| Formula | Symmetry | Case | Functional | Remark | Result |
|---|---|---|---|---|---|
| ZnPInS₄ | Imma, No. 74 | - | PBEsol | - | volume 19.7 Å^3/atom |
| MgZr₂Au₃ | P4/mmm, No. 123 | on the lattice of MgTi2Au3 | LDA | - | electronic DOS in a window of about ±0.2 eV centered on the Fermi energy 0.676 states/eV per atom |
| L12 CoPt₃ | - | +2.4% shear strain between [110] and [001] | PET-OMat-S (machine-learned potential) | - | lowest zone-centre optic mode frequency (negative when imaginary) 101.9 cm-1 |
| SnGeSi2O8 | Cmm2 | - | PBEsol | without LO-TO splitting | highest-frequency Γ mode without LO–TO splitting 865 cm-1 |
| Mg4Zn3CdIn4 | P-43m | - | PBEsol | - | B0 49 GPa |
| Ba₂CuNiGe₆ | Amm2, No. 38 | at 4 GPa | PBEsol | - | electronic DOS in a window of about ±0.2 eV centered on the Fermi energy 0.314 states/eV per atom |
| Cd₃Zn₃S₂Se₄ | P3m1, No. 156 | - | PET-OMat-S (machine-learned potential) | - | volume 25.5 Å^3/atom |
| Pt₃TeSSe₄ | P3m1, No. 156 | +2% biaxial strain in the (0001) plane | r2SCAN+D3(BJ) | - | electronic DOS in a window of about ±0.2 eV centered on the Fermi energy 0.294 states/eV per atom; strain energy 8.529 meV/atom; mean in-plane normal stress in the tension-positive convention 3.177 GPa |